Relaxed structures from a DFT study of the etch step *SbH2 + *SbH → *Sb + SbH3(g) (SbH3 forming from SbH2 and a neighbouring SbH; once the site has reacted with 3 HBr) on bare GaSb(110)

They can include metastable forms, forms that only their symmetry keeps from distorting, and reference structures, such as a clean host or a free molecule. Many lattices were held, and may come from another functional. Learned potentials proposed many of the starting structures, and made any amorphous part.

A slab (1 Br, 30 Ga, 1 H and 30 Sb atoms), relaxed in r2SCAN+rVV10 with the first 24 atoms held:
62
Lattice="12.9496 0 0 0 12.209 0 0 0 22.5" pbc="T T F"
Sb 2.157 4.775 6.002
Sb 6.475 4.777 6
Sb 10.793 4.775 6.002
Sb 2.159 10.876 6
Sb 6.475 10.875 6
Sb 10.791 10.876 6
Ga 0 3.484 6.759
Ga 4.317 3.487 6.758
Ga 8.633 3.487 6.758
Ga 0 9.585 6.756
Ga 4.316 9.586 6.758
Ga 8.633 9.586 6.758
Sb 0 1.48 8.437
Sb 4.318 1.482 8.436
Sb 8.632 1.482 8.436
Ga 2.156 6.043 8.356
Ga 6.475 6.041 8.355
Ga 10.794 6.043 8.356
Sb 0 7.59 8.443
Sb 4.316 7.584 8.438
Sb 8.634 7.584 8.438
Ga 2.16 12.147 8.351
Ga 6.475 12.145 8.352
Ga 10.789 12.147 8.351
Ga 0.013 3.025 10.603
Ga 4.301 3.014 10.609
Ga 8.644 3.044 10.581
Sb 2.163 4.582 10.597
Sb 6.465 4.56 10.563
Sb 10.804 4.574 10.597
Ga 0.003 9.129 10.602
Ga 4.311 9.151 10.592
Ga 8.636 9.158 10.583
Sb 2.149 10.69 10.596
Sb 6.471 10.7 10.608
Sb 10.806 10.687 10.588
Sb 8.64 1.447 12.712
Ga 6.47 6.116 12.71
Sb 0.014 7.566 12.748
Sb 8.652 7.597 12.738
Sb 0.018 1.497 12.774
Sb 4.296 1.516 12.778
Ga 10.796 6.036 12.831
Sb 4.291 7.609 12.76
Ga 2.173 12.139 12.844
Ga 10.818 12.143 12.826
Ga 2.166 6.005 12.86
Ga 6.43 12.152 12.869
Ga 8.837 3.381 14.438
Ga 0.005 9.589 14.405
Ga 8.624 9.611 14.407
Ga 0.044 3.502 14.472
Ga 4.313 9.616 14.459
Sb 6.441 4.439 14.778
Ga 4.094 3.063 14.919
Sb 2.161 4.826 15.242
Sb 10.841 4.814 15.234
Sb 2.138 10.888 15.212
Sb 6.485 10.89 15.225
Sb 10.795 10.876 15.177
H 6.617 5.515 16.097
Br 4.311 1.729 16.847

A slab (2 Br, 30 Ga, 2 H and 30 Sb atoms), relaxed in r2SCAN+rVV10 with the first 24 atoms held:
64
Lattice="12.9496 0 0 0 12.209 0 0 0 22.5" pbc="T T F"
Sb 2.157 4.775 6.002
Sb 6.475 4.777 6
Sb 10.793 4.775 6.002
Sb 2.159 10.876 6
Sb 6.475 10.875 6
Sb 10.791 10.876 6
Ga 0 3.484 6.759
Ga 4.317 3.487 6.758
Ga 8.633 3.487 6.758
Ga 0 9.585 6.756
Ga 4.316 9.586 6.758
Ga 8.633 9.586 6.758
Sb 0 1.48 8.437
Sb 4.318 1.482 8.436
Sb 8.632 1.482 8.436
Ga 2.156 6.043 8.356
Ga 6.475 6.041 8.355
Ga 10.794 6.043 8.356
Sb 0 7.59 8.443
Sb 4.316 7.584 8.438
Sb 8.634 7.584 8.438
Ga 2.16 12.147 8.351
Ga 6.475 12.145 8.352
Ga 10.789 12.147 8.351
Ga 0.01 3 10.614
Ga 4.307 3.006 10.612
Ga 8.651 3.031 10.602
Sb 2.162 4.555 10.581
Sb 6.472 4.554 10.563
Sb 10.807 4.556 10.582
Ga 0.001 9.124 10.604
Ga 4.307 9.179 10.57
Ga 8.639 9.156 10.591
Sb 2.137 10.697 10.59
Sb 6.479 10.711 10.623
Sb 10.807 10.685 10.588
Ga 6.472 6.221 12.623
Sb 8.634 1.469 12.737
Sb 0.006 7.531 12.725
Sb 4.252 7.63 12.722
Sb 0.003 1.48 12.791
Sb 4.302 1.483 12.767
Ga 2.158 5.976 12.827
Ga 10.803 5.975 12.824
Sb 8.695 7.608 12.757
Ga 2.167 12.125 12.85
Ga 10.791 12.119 12.842
Ga 6.46 12.138 12.916
Ga 0.009 9.539 14.389
Ga 0.024 3.501 14.475
Ga 4.314 9.608 14.451
Ga 8.635 9.611 14.457
Sb 6.103 4.674 14.753
Ga 9.244 2.838 14.886
Ga 3.977 2.981 14.91
H 7.669 3.949 15.042
Sb 2.138 4.827 15.227
Sb 10.858 4.842 15.24
Sb 10.831 10.85 15.197
Sb 2.13 10.856 15.206
Sb 6.474 10.868 15.266
H 6.209 5.699 16.117
Br 8.777 1.638 16.82
Br 4.312 1.703 16.838

A slab (3 Br, 30 Ga, 3 H and 30 Sb atoms), relaxed in r2SCAN+rVV10 with the first 24 atoms held:
66
Lattice="12.9496 0 0 0 12.209 0 0 0 22.5" pbc="T T F"
Sb 2.157 4.775 6.002
Sb 6.475 4.777 6
Sb 10.793 4.775 6.002
Sb 2.159 10.876 6
Sb 6.475 10.875 6
Sb 10.791 10.876 6
Ga 0 3.484 6.759
Ga 4.317 3.487 6.758
Ga 8.633 3.487 6.758
Ga 0 9.585 6.756
Ga 4.316 9.586 6.758
Ga 8.633 9.586 6.758
Sb 0 1.48 8.437
Sb 4.318 1.482 8.436
Sb 8.632 1.482 8.436
Ga 2.156 6.043 8.356
Ga 6.475 6.041 8.355
Ga 10.794 6.043 8.356
Sb 0 7.59 8.443
Sb 4.316 7.584 8.438
Sb 8.634 7.584 8.438
Ga 2.16 12.147 8.351
Ga 6.475 12.145 8.352
Ga 10.789 12.147 8.351
Ga 0 2.992 10.62
Ga 4.316 3.004 10.623
Ga 8.668 3.021 10.611
Sb 2.158 4.542 10.557
Sb 6.484 4.537 10.553
Sb 10.814 4.562 10.584
Ga 8.64 9.15 10.583
Ga 12.942 9.132 10.607
Ga 4.312 9.202 10.56
Sb 2.131 10.705 10.601
Sb 6.493 10.714 10.619
Sb 10.795 10.689 10.586
Ga 6.488 6.215 12.592
Ga 2.159 6.103 12.692
Sb 8.711 7.591 12.741
Sb 12.915 7.563 12.75
Sb 4.29 7.651 12.711
Sb 4.307 1.441 12.761
Sb 8.638 1.486 12.763
Sb 12.923 1.509 12.792
Ga 10.797 12.124 12.837
Ga 10.804 5.934 12.86
Ga 2.115 12.14 12.863
Ga 6.481 12.128 12.911
Ga 0.001 9.595 14.406
Ga 4.31 9.621 14.442
Ga 8.645 9.602 14.423
Sb 2.087 4.485 14.785
Sb 6.135 4.713 14.763
Ga 9.244 2.837 14.94
Ga 4.181 2.897 14.939
Ga 12.769 3.084 14.93
H 7.692 4.049 15.175
Sb 2.143 10.872 15.22
Sb 10.802 10.872 15.204
Sb 10.84 4.855 15.275
Sb 6.487 10.852 15.252
H 6.083 5.744 16.125
H 2.169 5.498 16.159
Br 8.708 1.61 16.828
Br 0.016 1.705 16.813
Br 4.378 1.75 16.934

A slab (3 Br, 30 Ga, 3 H and 30 Sb atoms), relaxed in r2SCAN+rVV10 with the first 24 atoms held:
66
Lattice="12.9496 0 0 0 12.209 0 0 0 22.5" pbc="T T F"
Sb 2.157 4.775 6.002
Sb 6.475 4.777 6
Sb 10.793 4.775 6.002
Sb 2.159 10.876 6
Sb 6.475 10.875 6
Sb 10.791 10.876 6
Ga 0 3.484 6.759
Ga 4.317 3.487 6.758
Ga 8.633 3.487 6.758
Ga 0 9.585 6.756
Ga 4.316 9.586 6.758
Ga 8.633 9.586 6.758
Sb 0 1.48 8.437
Sb 4.318 1.482 8.436
Sb 8.632 1.482 8.436
Ga 2.156 6.043 8.356
Ga 6.475 6.041 8.355
Ga 10.794 6.043 8.356
Sb 0 7.59 8.443
Sb 4.316 7.584 8.438
Sb 8.634 7.584 8.438
Ga 2.16 12.147 8.351
Ga 6.475 12.145 8.352
Ga 10.789 12.147 8.351
Ga 4.308 2.998 10.627
Ga 8.655 3.011 10.616
Ga 12.931 2.993 10.618
Sb 2.147 4.536 10.552
Sb 6.476 4.535 10.551
Sb 10.796 4.562 10.585
Ga 8.647 9.141 10.593
Ga 12.941 9.133 10.598
Ga 4.304 9.203 10.557
Sb 2.128 10.707 10.6
Sb 6.495 10.701 10.613
Sb 10.796 10.687 10.587
Ga 6.482 6.231 12.574
Ga 2.143 6.103 12.679
Sb 12.907 7.571 12.748
Sb 4.277 7.652 12.707
Sb 4.312 1.426 12.76
Sb 8.643 1.473 12.767
Sb 12.925 1.51 12.792
Sb 8.708 7.597 12.757
Ga 10.808 12.118 12.841
Ga 10.797 5.936 12.858
Ga 2.113 12.133 12.87
Ga 6.489 12.108 12.906
Ga 0.006 9.594 14.416
Ga 4.305 9.614 14.45
Ga 8.646 9.597 14.458
Sb 6.13 4.716 14.74
Sb 2.088 4.48 14.772
Ga 9.239 2.833 14.942
Ga 4.183 2.888 14.934
Ga 12.771 3.081 14.929
H 7.692 4.047 15.12
Sb 2.145 10.875 15.235
Sb 10.809 10.874 15.216
Sb 10.839 4.851 15.27
Sb 6.478 10.845 15.262
H 2.177 5.495 16.145
H 6.094 5.735 16.11
Br 8.681 1.631 16.839
Br 0.011 1.691 16.807
Br 4.373 1.762 16.943

A slab (3 Br, 30 Ga, 3 H and 30 Sb atoms), relaxed in r2SCAN+rVV10 with the first 24 atoms held:
66
Lattice="12.9496 0 0 0 12.209 0 0 0 22.5" pbc="T T F"
Sb 2.157 4.775 6.002
Sb 6.475 4.777 6
Sb 10.793 4.775 6.002
Sb 2.159 10.876 6
Sb 6.475 10.875 6
Sb 10.791 10.876 6
Ga 0 3.484 6.759
Ga 4.317 3.487 6.758
Ga 8.633 3.487 6.758
Ga 0 9.585 6.756
Ga 4.316 9.586 6.758
Ga 8.633 9.586 6.758
Sb 0 1.48 8.437
Sb 4.318 1.482 8.436
Sb 8.632 1.482 8.436
Ga 2.156 6.043 8.356
Ga 6.475 6.041 8.355
Ga 10.794 6.043 8.356
Sb 0 7.59 8.443
Sb 4.316 7.584 8.438
Sb 8.634 7.584 8.438
Ga 2.16 12.147 8.351
Ga 6.475 12.145 8.352
Ga 10.789 12.147 8.351
Sb 2.168 4.514 10.478
Ga 4.339 2.986 10.628
Ga 8.641 2.995 10.621
Ga 12.939 3.037 10.564
Sb 6.475 4.559 10.625
Sb 10.773 4.567 10.602
Ga 12.918 9.104 10.621
Ga 4.255 9.157 10.566
Ga 8.631 9.165 10.614
Sb 2.108 10.691 10.586
Sb 6.453 10.673 10.603
Sb 10.833 10.74 10.648
Sb 8.739 1.457 12.749
Ga 1.948 5.951 12.658
Ga 6.324 6.196 12.734
Sb 4.094 7.595 12.704
Sb 4.442 1.42 12.76
Sb 0.235 1.667 12.804
Sb 12.8 7.531 12.779
Sb 8.564 7.606 12.771
Ga 2.257 12.128 12.828
Ga 10.655 5.952 12.887
Ga 6.611 12.078 12.87
Ga 10.906 12.206 12.956
Sb 1.515 3.845 14.363
Ga 4.258 9.585 14.431
Ga 12.934 9.574 14.42
Ga 8.604 9.625 14.454
H 7.021 3.444 14.648
Ga 3.948 2.843 14.921
Ga 8.516 2.96 14.887
Sb 5.484 5.038 15.044
Sb 2.114 10.891 15.203
Sb 6.426 10.852 15.246
Sb 10.159 4.998 15.306
Sb 10.806 10.862 15.254
H 4.394 6.284 15.584
Ga 12.209 3.499 15.673
H 6.416 5.032 16.467
Br 8.558 1.596 16.79
Br 4.132 1.716 16.933
Br 12.549 1.795 17.169

A slab (3 Br, 30 Ga and 29 Sb atoms), relaxed in r2SCAN+rVV10 with the first 24 atoms held:
62
Lattice="12.9496 0 0 0 12.209 0 0 0 22.5" pbc="T T F"
Sb 2.157 4.775 6.002
Sb 6.475 4.777 6
Sb 10.793 4.775 6.002
Sb 2.159 10.876 6
Sb 6.475 10.875 6.001
Sb 10.791 10.876 6
Ga 0 3.484 6.759
Ga 4.317 3.487 6.758
Ga 8.633 3.487 6.758
Ga 0 9.585 6.756
Ga 4.316 9.586 6.758
Ga 8.633 9.586 6.758
Sb 0 1.48 8.437
Sb 4.318 1.482 8.436
Sb 8.632 1.482 8.436
Ga 2.156 6.043 8.356
Ga 6.475 6.041 8.355
Ga 10.794 6.043 8.356
Sb 0 7.59 8.443
Sb 4.316 7.584 8.438
Sb 8.634 7.584 8.438
Ga 2.16 12.147 8.35
Ga 6.475 12.145 8.352
Ga 10.789 12.147 8.35
Sb 6.48 4.522 10.538
Ga 4.284 3.036 10.586
Ga 8.678 3.028 10.598
Ga 12.946 2.996 10.613
Sb 2.133 4.575 10.59
Sb 10.814 4.577 10.586
Ga 0.001 9.128 10.611
Ga 8.632 9.135 10.617
Ga 4.308 9.171 10.577
Sb 2.142 10.703 10.601
Sb 6.48 10.707 10.617
Sb 10.799 10.683 10.597
Ga 6.438 6.216 12.55
Sb 4.324 1.43 12.713
Sb 8.68 1.494 12.742
Sb 4.235 7.611 12.728
Sb -0.001 1.572 12.815
Ga 2.114 6.02 12.833
Sb 8.68 7.569 12.787
Sb 12.912 7.579 12.767
Ga 10.849 12.147 12.835
Ga 10.802 5.948 12.867
Ga 6.541 12.141 12.897
Ga 2.092 12.157 12.856
Ga 3.96 3.42 14.343
Ga 4.3 9.607 14.415
Ga 8.637 9.606 14.448
Ga 12.934 9.605 14.441
Br 6.252 4.583 14.567
Ga 9.175 2.926 14.889
Ga 0.002 3.222 14.918
Sb 2.153 10.885 15.209
Sb 6.459 10.859 15.23
Sb 10.786 10.904 15.212
Sb 2.085 4.896 15.258
Sb 10.851 4.86 15.262
Br 0.019 1.721 16.751
Br 8.27 1.905 16.756

A slab (3 Br, 30 Ga and 29 Sb atoms), relaxed in r2SCAN+rVV10 with the first 24 atoms held:
62
Lattice="12.9496 0 0 0 12.209 0 0 0 22.5" pbc="T T F"
Sb 2.157 4.775 6.002
Sb 6.475 4.777 6
Sb 10.793 4.775 6.002
Sb 2.159 10.876 6
Sb 6.475 10.875 6
Sb 10.791 10.876 6
Ga 0 3.484 6.759
Ga 4.317 3.487 6.758
Ga 8.633 3.487 6.758
Ga 0 9.585 6.756
Ga 4.316 9.586 6.758
Ga 8.633 9.586 6.758
Sb 0 1.48 8.437
Sb 4.318 1.482 8.436
Sb 8.632 1.482 8.436
Ga 2.156 6.043 8.356
Ga 6.475 6.041 8.355
Ga 10.794 6.043 8.356
Sb 0 7.59 8.443
Sb 4.316 7.584 8.438
Sb 8.634 7.584 8.438
Ga 2.16 12.147 8.351
Ga 6.475 12.145 8.352
Ga 10.789 12.147 8.351
Sb 6.476 4.531 10.544
Ga 0.002 3.008 10.614
Ga 4.293 3.024 10.593
Ga 8.657 3.019 10.594
Sb 2.148 4.571 10.587
Sb 10.801 4.568 10.584
Ga 4.324 9.145 10.607
Ga 8.624 9.149 10.602
Ga 0.001 9.158 10.582
Sb 2.159 10.694 10.597
Sb 6.472 10.71 10.625
Sb 10.791 10.695 10.597
Ga 6.478 6.148 12.626
Sb 4.32 1.493 12.732
Sb 8.626 1.488 12.732
Sb 12.946 7.593 12.717
Sb -0.001 1.499 12.798
Ga 2.128 6.021 12.82
Ga 10.816 6.019 12.813
Sb 4.276 7.589 12.778
Sb 8.674 7.595 12.773
Ga 2.165 12.146 12.847
Ga 10.784 12.145 12.849
Ga 6.473 12.144 12.91
Ga 12.945 9.594 14.399
Ga 12.94 3.528 14.486
Ga 4.322 9.608 14.459
Ga 8.623 9.609 14.463
Br 6.483 4.55 14.596
Ga 3.929 3.038 14.812
Ga 8.967 3.056 14.803
Sb 2.126 4.884 15.22
Sb 10.8 4.879 15.212
Sb 2.143 10.879 15.201
Sb 10.802 10.881 15.207
Sb 6.471 10.885 15.266
Br 4.479 1.911 16.759
Br 8.427 1.926 16.754

A slab (3 Br, 30 Ga and 29 Sb atoms), relaxed in r2SCAN+rVV10 with the first 24 atoms held:
62
Lattice="12.9496 0 0 0 12.209 0 0 0 22.5" pbc="T T F"
Sb 2.157 4.775 6.002
Sb 6.475 4.777 6
Sb 10.793 4.775 6.002
Sb 2.159 10.876 6
Sb 6.475 10.875 6
Sb 10.791 10.876 6
Ga 0 3.484 6.759
Ga 4.317 3.487 6.758
Ga 8.633 3.487 6.758
Ga 0 9.585 6.756
Ga 4.316 9.586 6.758
Ga 8.633 9.586 6.758
Sb 0 1.48 8.437
Sb 4.318 1.482 8.436
Sb 8.632 1.482 8.436
Ga 2.156 6.043 8.356
Ga 6.475 6.041 8.355
Ga 10.794 6.043 8.356
Sb 0 7.59 8.443
Sb 4.316 7.584 8.438
Sb 8.634 7.584 8.438
Ga 2.16 12.147 8.351
Ga 6.475 12.145 8.352
Ga 10.789 12.147 8.351
Sb 6.466 4.514 10.534
Ga 0.002 2.995 10.615
Ga 4.268 3.018 10.601
Ga 8.664 3.026 10.591
Sb 2.136 4.574 10.585
Sb 10.813 4.572 10.59
Ga 0.003 9.132 10.609
Ga 4.315 9.137 10.618
Ga 8.639 9.169 10.577
Sb 2.151 10.688 10.602
Sb 6.468 10.707 10.62
Sb 10.807 10.7 10.599
Ga 6.509 6.207 12.543
Sb 8.622 1.416 12.712
Sb 8.711 7.606 12.724
Sb 4.268 1.493 12.751
Sb 12.948 1.569 12.817
Ga 10.838 6.021 12.83
Sb 0.036 7.585 12.767
Sb 4.269 7.566 12.784
Ga 2.099 12.146 12.849
Ga 2.145 5.949 12.863
Ga 6.402 12.131 12.911
Ga 10.857 12.147 12.857
Ga 8.998 3.412 14.328
Ga 8.638 9.599 14.414
Ga 0 9.603 14.456
Ga 4.303 9.596 14.454
Br 6.709 4.578 14.559
Ga 3.783 2.939 14.891
Ga 0.003 3.223 14.919
Sb 6.481 10.848 15.241
Sb 2.157 10.895 15.221
Sb 10.781 10.884 15.215
Sb 2.1 4.868 15.261
Sb 10.864 4.893 15.252
Br 12.937 1.726 16.753
Br 4.692 1.918 16.756

A slab (3 Br, 30 Ga and 29 Sb atoms), relaxed in r2SCAN+rVV10 with the first 24 atoms held:
62
Lattice="12.9496 0 0 0 12.209 0 0 0 22.5" pbc="T T F"
Sb 2.157 4.775 6.002
Sb 6.475 4.777 6
Sb 10.793 4.775 6.002
Sb 2.159 10.876 6
Sb 6.475 10.875 6
Sb 10.791 10.876 6
Ga 0 3.484 6.759
Ga 4.317 3.487 6.758
Ga 8.633 3.487 6.758
Ga 0 9.585 6.756
Ga 4.316 9.586 6.758
Ga 8.633 9.586 6.758
Sb 0 1.48 8.437
Sb 4.318 1.482 8.436
Sb 8.632 1.482 8.436
Ga 2.156 6.043 8.356
Ga 6.475 6.041 8.355
Ga 10.794 6.043 8.356
Sb 0 7.59 8.443
Sb 4.316 7.584 8.438
Sb 8.634 7.584 8.438
Ga 2.16 12.147 8.351
Ga 6.475 12.145 8.352
Ga 10.789 12.147 8.351
Sb 2.153 4.521 10.483
Sb 6.483 4.544 10.536
Ga 4.308 3.028 10.555
Ga 8.651 3.01 10.62
Ga 12.933 3.003 10.6
Sb 10.794 4.558 10.589
Ga 4.325 9.205 10.558
Sb 10.812 10.644 10.612
Sb 2.146 10.7 10.599
Ga 0.038 9.058 10.677
Ga 8.617 9.128 10.651
Sb 6.468 10.783 10.673
Sb 12.935 1.452 12.739
Ga 6.5 6.101 12.679
Sb 4.338 7.603 12.666
Sb 8.65 1.552 12.836
Sb 4.169 1.708 12.827
Ga 2.367 5.807 12.761
Sb 0.15 7.361 12.793
Sb 8.712 7.518 12.804
Ga 10.862 5.913 12.877
Ga 2.153 12.14 12.854
Ga 10.757 12.1 12.855
Ga 6.442 0.078 12.989
Ga 5.541 4.581 14.336
Ga 0.104 9.46 14.348
Ga 4.359 9.585 14.381
Ga 8.676 9.592 14.416
Sb 3.004 3.822 14.546
Ga 12.719 2.923 14.904
Ga 9.174 2.88 15.086
Sb 10.912 10.748 15.157
Sb 2.199 10.83 15.179
Sb 6.497 10.854 15.234
Sb 10.944 4.836 15.295
Br 6.859 3.576 16.105
Br 9.41 1.327 16.824
Br 0.36 1.777 16.826
